Simulation summary

formula & space group & case & theory & remark & result \\
\hline
SiTi & Fm-3m & -1% biaxial strain parallel to (001) & PBEsol & - & density of states at the Fermi level 0.282 states/eV per atom; mean Fermi speed 3.174 10⁵ m/s; mean in-plane stress σ∥ (positive = tensile) -3.244 GPa \\
NiZnSn2 & P-3m1 & - & PBE & - & density of states at the Fermi level 0.417 states/eV per atom; mean Fermi speed 8.438 10⁵ m/s; modulus of rigidity (Hill average) 33.49 GPa; isotropic Young's modulus in the Voigt–Reuss–Hill (VRH) scheme 87.07 GPa; elastic constant C11 115.8 GPa; elastic constant C12 57.66 GPa \\
RuSi2 & Fm-3m & constrained to the CoSi2 lattice & r²SCAN & - & density of states at the Fermi level 0.633 states/eV per atom \\
AlB2 (aluminum diboride) & P6/mmm & constrained to the MgB2 lattice & LDA & - & density of states at the Fermi level 0.141 states/eV per atom \\
MnWCoNi & Fmmm & -1.5% biaxial strain parallel to (001) & LDA & - & density of states at the Fermi level 1.370 states/eV per atom; energy relative to the unstrained structure 9.818 meV per atom; mean in-plane stress σ∥ (positive = tensile) -9.425 GPa \\
WMo & Cmmm & -2% biaxial strain in the (100) plane & PBEsol & - & density of states at the Fermi level 0.549 states/eV per atom; mean Fermi speed 8.121 10⁵ m/s; energy relative to the unstrained structure 23.61 meV per atom; mean in-plane stress σ∥ (positive = tensile) -12.30 GPa \\
PtNiSi2 & Pmc2_1 & [010] axis strained uniaxially by -2% & r²SCAN+rVV10 & - & density of states at the Fermi level 0.210 states/eV per atom \\
NaScBi2Sb2 & Amm2 & - & PBE & doubtful & density of states at the Fermi level 0.511 states/eV per atom \\